Computed values

At the r²SCAN+rVV10 level, a Ga dangling bond (backed by three N) near the interface of Al2O3 on Al0.25Ga0.75N(0001) (0.9 Å into the Al0.25Ga0.75N from interface 1, the Ga face, (0001), of Al0.25Ga0.75N against Al2O3, total charge 0, reaction: Ga-H + HF → Ga-F + H2) (remark: one path at one site in one model; an end point may not be fully relaxed; the products have a lower arrangement; not checked against measurements) shows an energy of the final state relative to the neutral passivated site alone and HF in the gas of -0.37 eV.
At the HSE06 level, a Si dangling bond (backed by three Si, a centre of the Pb family) near the interface of Si2N2O layer on Si(001) (0.8 Å into the Si from interface 1, total charge 0, reaction: Si-H + HF → Si-F + H2) (remark: one path at one site in one model; an end point may not be fully relaxed; not checked against measurements) shows an energy of the final state relative to the neutral passivated site alone and HF in the gas of -0.05 eV and a reaction energy from separated reactants to separated products of -0.69 eV.